Calculated properties

DFT (r2SCAN) run on Au3FeTi4 (#123), -1.5% equibiaxial strain in (110) finished: strain normal to the (110) plane = 1.901 %
optB86b-vdW run on Nb2Ta3W3 (#71) finished: density of states within about 0.2 eV of the Fermi level = 0.892 states/eV per atom
PET-OMat-S (machine-learned potential) run on Cu4Nb (#166) (remark: without LO-TO splitting) finished: highest zone-center phonon frequency = 236 cm-1
PET-MAD-S 1.6 (machine-learned potential) run on BiC2Pb3Y8 (#38) finished: volume = 27 Å³/atom
LDA (VWN) run on TiCo (Pm-3m), -2.4% uniaxial strain along [111] (remark: doubtful) finished: net magnetic moment = 0.0 μB/atom
DFT (r2SCAN) run on Cr4Mo2Ti (#166) finished: density = 8.041 g/cm³, mean distance to the nearest neighbour = 2.498 Å, lattice constant a = 4.200 Å, lattice constant c = 18.16 Å, mean distance from the Ti site to its 8 nearest neighbours = 2.616 Å
DFT (r2SCAN) run on Fe3GaZn2 (#123) finished: volume = 13 Å³/atom
PET-OMat-S (machine-learned potential) run on L12 AlNi3 finished: volume = 11 Å³/atom
DFT (PBEsol) run on BiInZr6 (#200) finished: volume = 22 Å³/atom
DFT-LDA run on rhombohedral perovskite KNbO3, -1.5% equibiaxial strain in (11-20) finished: energy relative to the unstrained cell = 6.179 meV/atom, mean in-plane stress, positive in tension = -5.216 GPa
PBEsol+SOC run on Al3CoRh2 (#123) finished: calculated band gap = 0.0 eV
SevenNet-l3i5 (machine-learned potential) run on Fe2Pd9Bi (P4/mmm) finished: volume = 16 Å³/atom
hybrid DFT (HSE06) run on Pd4V5W3 (#107), ordered I4mm structure with 50% unlike-atom pairs (remark: doubtful: it includes the strain energy of another functional's geometry) finished: formation energy = -0.1 eV/atom
MACE-MPA-0 (machine-learned potential) run on Sb3Sc4Se (#65) finished: formation energy = -1.1 eV/atom
hybrid DFT (HSE06) run on AuCu2InSe4Ti (#111) finished: formation energy = -0.6 eV/atom
DFT (r2SCAN) run on Mn3Pd4In (I4/mmm) (remark: not the ground state) finished: density of states within about 0.2 eV of the Fermi level = 0.338 states/eV per atom, spin polarisation near the Fermi level = -19.02 %, largest spin moment on one atom = 4.150 μB
PBEsol+D3(BJ) run on quartz (O2Si) (#154) finished: mean electronic relative permittivity = 2.489, long-wavelength refractive index (mean over directions) = 1.577, birefringence (extraordinary less ordinary index) = 0.010; vs lab value: electronic permittivity 2.4 (α-quartz), refractive index 1.5442 (quartz, at 589 nm, 293 K), size of the birefringence 0.009 (quartz (amethyst), single crystal)
N12 run on Bi2In6PSb3 (#8) finished: volume = 34 Å³/atom
hybrid DFT (HSE06) run on Al6Co5 (#71) finished: formation energy = -0.4 eV/atom
MACE-MPA-0 (machine-learned potential) run on Gd3Sn7 (#65) finished: shear modulus (Hill average) = 34.34 GPa, Young's modulus (Hill average) = 85.20 GPa, Poisson's ratio (Hill average) = 0.241, longitudinal speed of sound in a polycrystal = 3.518 km/s, transverse speed of sound in a polycrystal = 2.056 km/s, elastic Debye temperature = 227.3 K
PET-OMat-S (machine-learned potential) run on HfNi3PdSb4Zr2 (#6) finished: volume = 20 Å³/atom
DFT (PBEsol) run on alpha-Si3Ta5 finished: calculated band gap = 0.0 eV; vs lab value: band gap 0 eV (metallic, no gap)
DFT (PBEsol) run on Cd5HgSSe5 (#146) finished: volume = 28 Å³/atom
EAM (force field) run on Co3Cu3Pt (#160) finished: lowest optical phonon at the zone centre (negative if imaginary) = 40.44 cm⁻¹